With ωB97M-V//ωB97X-D3(BJ), we obtain for the gas-phase dissociation SiF3(hmds)⁺ → SiF2(hmds) + F⁺ (hmds: bis(trimethylsilyl)amido) (remark: not checked against measurements) a dissociation energy at 0 K of 15.50 eV.
With ωB97M-V//ωB97X-D3(BJ), we obtain for the gas-phase dissociation Y(OH)(OEt)2⁺ → Y(OH)(OEt) + OEt⁺ (rearranged) (remark: not checked against measurements) a dissociation energy at 0 K of 2.43 eV.
With ωB97M-V//ωB97X-D3(BJ), we obtain for the gas-phase dissociation SbH(iPr)2⁻ → SbH(iPr) + iPr⁻ (remark: not checked against measurements; the ion is at best metastable) a dissociation energy at 0 K of 1.77 eV.
Calculations on the gas-phase dissociation Nb(O)Et3⁻ → Nb(O)Et2 + C2H5⁻ with ωB97M-V//ωB97X-D3(BJ) (remark: not checked against measurements) yield a dissociation energy at 0 K of 3.62 eV.
With ωB97M-V//ωB97X-D3(BJ), we obtain for the gas-phase dissociation CoCp(PF3)⁺ → CoCp + PF3⁺ (remark: not checked against measurements; a ground state's spin is unsure) a dissociation energy at 0 K of 5.86 eV.
With ωB97M-V//ωB97X-D3(BJ), we obtain for the gas-phase dissociation YCp2(SH)⁻ → YCp2 + SH⁻ (remark: not checked against measurements) a dissociation energy at 0 K of 2.40 eV.
Calculations on the gas-phase dissociation NbF5(NHMe2)⁺ (in loosely held pieces) → NbF4(NHMe2)⁺ + F with ωB97M-V//ωB97X-D3(BJ) (remark: not checked against measurements) yield a dissociation energy at 0 K of 3.27 eV.
Calculations on the gas-phase dissociation Y(OH)(OiPr)2⁺ → Y(OiPr)2 + OH⁺ with ωB97M-V//ωB97X-D3(BJ) (remark: not checked against measurements) yield a dissociation energy at 0 K of 9.77 eV.
Calculations on the gas-phase dissociation SbCl3(PMe3)⁻ → SbCl2(PMe3) + Cl⁻ with ωB97M-V//ωB97X-D3(BJ) (remark: not checked against measurements) yield a dissociation energy at 0 K of 1.22 eV.
With ωB97M-V//ωB97X-D3(BJ), we obtain for the gas-phase dissociation PdMe2(PMe3)⁻ → PdMe(PMe3)⁻ + CH3 (remark: not checked against measurements) a dissociation energy at 0 K of 0.94 eV.
Calculations on the gas-phase dissociation NbCl5(thf)⁺ → NbCl4(thf) + Cl⁺ (thf: tetrahydrofuran) with ωB97M-V//ωB97X-D3(BJ) (remark: not checked against measurements) yield a dissociation energy at 0 K of 6.30 eV.
Calculations on the gas-phase dissociation ScCl3(thf)⁻ → ScCl2(thf)⁻ (as loosely held pieces) + Cl (thf: tetrahydrofuran) with ωB97M-V//ωB97X-D3(BJ) (remark: not checked against measurements; spin-contaminated) yield a dissociation energy at 0 K of 5.61 eV.